Calculated properties

At the HSE06 level, a (10-1)-oriented surface of iron pyroborate (P-1) (terminated by O over Fe, B and 2 O, from the bulk band edges) shows an electron affinity of 1.72 eV.

According to r²SCAN+rVV10, KTl2IrBr8 (P2/m) has a nearest neighbours (Ir–Br) of 2.46 Å, a nearest neighbours (Tl–Br) of 2.97 Å and a nearest neighbours (K–Br) of 3.31 Å.